InSI (indium sulfoiodide) [R3m, #160] by r2SCAN+rVV10 → ΔHf -0.67 eV atom⁻¹
K8Ba4Y4Se11SI3Br [Pm, #6] by DFT-r2SCAN → ΔHf -2.02 eV atom⁻¹
PaPtGa [F-43m] by DFT-r2SCAN → ΔHf -0.81 eV atom⁻¹
2H beta-gallium(II) selenide by DFT-r2SCAN → ΔHf -0.69 eV atom⁻¹; vs experimental value: GaSe (phase not stated): formation enthalpy = -158.99 kJ/mol (298 K)
MgZnAsI [P-3m1, #164] by DFT-r2SCAN → ΔHf -0.72 eV atom⁻¹
BiAsO3 [P-1, #2] by r2SCAN+D4 → ΔHf -1.36 eV atom⁻¹
Ta3Mo3N4 [Amm2, #38] by DFT-PBEsol → ΔHf -0.89 eV atom⁻¹
Ca6Pb2ON [Fm-3m, #225] by revTPSS → ΔHf -1.22 eV atom⁻¹